Calculated properties

InSe4Sn2(110) (space group I-42d, tetragonal), 7.0 Å thick film / r2SCAN / workfunction: 5.20 eV
Cs2NbCl4I2 (space group I4/mmm), (100) surface, 7.7 Å film / r2SCAN+SOC / workfunction: 4.38 eV
BaIr2Sn2, (010) film, about 12 Å thick (on the ordered crystal's own axes), with Pb for the outermost Sn / r2SCAN / workfunction: 3.73 eV
V3WRu2 (space group Cmmm), (010) surface, 6.4 Å film / PBEsol / workfunction: 4.88 eV
C2Mo3N2Ta(11-20) (space group P-6m2, hexagonal), 7.2 Å thick film / TM / workfunction: 4.02 eV
BiLaNi(110) (space group F-43m, cubic), 11.7 Å thick film / BLYP / workfunction: 3.13 eV
Ni3Rh(100) (space group I4/mmm, tetragonal), 3.5 Å thick film / PBEsol / workfunction: 5.11 eV
Ge5Te6(110) (space group C2/m, monoclinic), 5.8 Å thick film / r2SCAN (remark: doubtful: the cells may differ in a second way, such as a distortion that only some of them made, so their differences needn't come from the stated change) / workfunction: 4.84 eV
InLaSc(100) (space group P4/nmm, tetragonal), 9.4 Å thick film / PBEsol+SOC / workfunction: 2.96 eV
NbV4W5(110) (space group P4/mmm, tetragonal), 4.4 Å thick film / LDA / workfunction: 4.49 eV
CaLa2Zn(001) (space group Immm, orthorhombic), 18.4 Å thick film / HSEsol+SOC / workfunction: 2.54 eV
Au4Cu2Zn3(001) (space group C2/m, monoclinic), 17.7 Å thick film / r2SCAN+SOC / workfunction: 4.56 eV
Ga2Mn2Si, slab model of the (0001) surface, ~10 Å thick, indexed on the ordered crystal's axes, outermost Ga replaced by Al / vdW-DF-cx / workfunction: 4.15 eV
Hf4N4V(100) (space group I4/m, tetragonal), 10.3 Å thick film / r2SCAN / workfunction: 2.54 eV
CoNi5 (space group P4/mmm), (101) surface, 4.8 Å film / r2SCAN / workfunction: 4.46 eV
Ti2TaMn (space group P4/mmm), (110) surface, 8.4 Å film / r2SCAN / workfunction: 4.51 eV
AsSc5Te5(100) (space group C2/m, monoclinic), 12.0 Å thick film / PBEsol / workfunction: 4.00 eV
Al5Co2Rh2Ru(010) (space group Cm, monoclinic), 6.2 Å thick film / r2SCAN+rVV10 / workfunction: 4.84 eV
Al4MoTi, slab model of the (001) surface, ~12 Å slab cut parallel to the {001} planes of the tetragonal parent structure / r2SCAN / workfunction: 4.33 eV
TiZnGa (space group P-6m2), (11-20) surface, 8.4 Å film / HSE06 / workfunction: 4.62 eV
MoNbW, slab model of the (110) surface, ~8 Å slab cut parallel to {10-10} of the hexagonal parent structure, with Al occupying the outermost W sites / r2SCAN / workfunction: 3.97 eV
Ag2AuIn(11-20) (space group P3m1, trigonal), 6.0 Å thick film / r2SCAN / workfunction: 4.30 eV
CaLa2P(11-20) (space group R-3m, rhombohedral), 8.0 Å thick film / PBEsol / workfunction: 2.80 eV
Y2Zr2N3 (space group C2/m), (001) surface, 5.5 Å film / GAM / workfunction: 3.45 eV